PBE+SOC gives Zr$_{4}$CN$_{3}$ (space group Cmmm, orthorhombic) (remark: doubtful: it includes the strain energy of another functional's geometry) a ΔE$_{f}$ of -1.56 eV atom⁻¹.
PET-MAD-S 1.6 (machine-learned potential) gives RbC2N3 (space group Pbcm) a ΔE$_{f}$ of -0.19 eV atom⁻¹.
PET-OMat-S (machine-learned potential) gives AgInSn (space group P3m1, trigonal) (remark: doubtful: it relaxed to a cell whose proportions differ from the given one's by over 8%) a ΔE$_{f}$ of 0.03 eV atom⁻¹.
Experiment gives SnO2 (tetragonal, P42/mnm) a formation enthalpy of -580.7 kJ/mol, or -2.006 eV/atom (298 K). DFT-PBEsol predicts that SnO$_{2}$ (space group P3$_{1}$21, trigonal) has a ΔE$_{f}$ of -1.38 eV atom⁻¹.
DFT (LDA) gives Ta$_{3}$Ge$_{4}$Si$_{2}$ (space group C222, orthorhombic) (remark: doubtful: it includes the strain energy of another functional's geometry) a ΔE$_{f}$ of -0.38 eV atom⁻¹.
DFT-PBE gives Au$_{3}$Cu$_{3}$In$_{2}$Sn (space group P3m1, trigonal) a ΔE$_{f}$ of 0.00 eV atom⁻¹.
DFT-r2SCAN predicts that Si$_{5}$CGe$_{4}$ (space group R3m, rhombohedral) (remark: doubtful: it includes the strain energy of another functional's geometry) has a ΔE$_{f}$ of 0.24 eV atom⁻¹.
PBE+D3(BJ) gives a 2D form of ordered ZrS$_{0.5}$SeTe$_{0.5}$ (space group Pm, monoclinic) (1 layer) a ΔE$_{f}$ of -1.20 eV atom⁻¹.
When CrSi (P213) is measured, the formation enthalpy is -13.1 kcal/mol (298 K). SevenNet-0 (machine-learned potential) predicts that CrSi (space group P213) has a ΔE$_{f}$ of -0.40 eV atom⁻¹.
DFT-r2SCAN gives NiAgCu2 (space group I-4m2) a ΔE$_{f}$ of 0.16 eV atom⁻¹.
MACE-MPA-0+D3(BJ) (machine-learned potential) gives ordered Hf$_{0.5}$Zr$_{0.25}$Ti$_{0.25}$S$_{2}$ (space group C2/m, monoclinic) a ΔE$_{f}$ of -1.60 eV atom⁻¹.
PBE+D3(BJ) predicts that a 2D form of γ-HAlO$_{2}$ (space group Cmc2$_{1}$, orthorhombic) (1 layer) has a ΔE$_{f}$ of -2.25 eV atom⁻¹.